DFT results

rVV10 predicts that TiSn3Te8 (space group P2/m) has a mean atomic volume of 32.3 A^3/atom. r²SCAN-L gives Zr2VN3 (space group Immm) an enthalpy of formation of -1.61 eV atom⁻¹. r2SCAN meta-GGA predicts that Sr2AgZn (space group Fm-3m) has an electron-phonon interaction constant lambda of 0.501 and a conduction-electron mean free path at 300 K of 5.756 nm. DFT (PBEsol) gives La2ZnHg5Si2 (space group Amm2) a mean atomic volume of 22.0 A^3/atom. SG4 predicts that MgHgTe2 (space group P3m1) (at 4 GPa) has a mean atomic volume of 31.1 A^3/atom. r2SCAN meta-GGA predicts that Mo3WN8 (space group P-6m2) has an electron band mass of 0.59 m0. SevenNet-0 (machine-learned potential) gives PbGeSnSSe2 (space group Amm2) (remark: doubtful: the cell and its end members may not have kept one structure) an energy of mixing ΔE_mix (reference states: Pb2SnSSe2 and Ge2SnSSe2, both in space group I4mm) of 9.438 meV per atom. Experiment gives ZrPdSn (AgAsMg type, F-43m) a density of 8.32 g/cm³ (powder, X-ray density). r2SCAN meta-GGA predicts that ZrPdSn (space group P63mc) has a density of 8.618 g/cm^3, an average distance from each atom to its closest neighbor of 2.740 Å, a unit-cell parameter a of 4.503 Å, a unit cell dimension c of 6.942 Å and a shortest interatomic distance involving Pd of 2.704 Å. r²SCAN+D3(BJ) predicts that K2Ti2O5 (space group C2/m) has a mean atomic volume of 15.3 A^3/atom. r2SCAN meta-GGA gives BaSnN2 (space group P4/nmm) an enthalpy of formation of -0.36 eV atom⁻¹. DFT (PBEsol) predicts that Sr2CaZn3 (space group P4/mmm) has a ρ × λ parallel to the c axis of 19.54 10⁻¹⁶ Ω m². DFT-LDA gives RhIr (space group P-3m1) a calculated VBM–CBM gap of 0.00 eV.